Simulation summary

Crystal & Space group & Case & Theory & Result \\
\hline
hexagonal GdCuO$_2$ & P6$_3$/mmc, hexagonal & biaxial ε$_∥$ = -3%, (0001) plane & LDA+U & net magnetization 1.75 μB per atom \\
trigonal W$_3$MoS$_4$Te$_4$ & P3m1, trigonal & biaxial ε$_∥$ = -1%, (0001) plane & r²SCAN+D3(BJ) & frequency of the lowest Γ-point optical mode (negative values denote imaginary frequencies) 15.75 1/cm \\
NaCaAt3 & P63/mmc & at 3 GPa & r²SCAN+D3(BJ)-ATM & volume 39.9 Å^3/atom \\
rhombohedral CrRu$_2$Pb & R$\bar{3}$m, rhombohedral & - & GGA-PBEsol & ρ 12.59 g/cm3; mean nearest-neighbor separation 2.701 Å; unit cell dimension a 4.418 Å; lattice constant c 10.80 Å; average nearest-neighbor distance at the 8-coordinate Pb site 2.704 Å \\